Computed values

Crystal; Space group; Case; Functional; Formation energy E_f [eV]
tetragonal TiBaLi₂O₄; I4̄2m; neutral titanium vacancy, 32-atom cell, from the pure elements; DFT-PBEsol; 15.30